Computed values

formula; symmetry; theory; hole mass (harmonic mean over directions) [m_e]
HgSbS2Cl; Pnma; PBE; 1.353